Computed values

monoclinic HfO2 (P21/c), interstitial Ta, charge 0, spin 1/2, about C1 symmetry, nucleus: O with 4 Hf at 2.11 to 2.26 Å, 3.29 Å from the atom with the most spin | HSE06 hybrid DFT | site-projected net spin of p character (PAW sphere): 0.014 electrons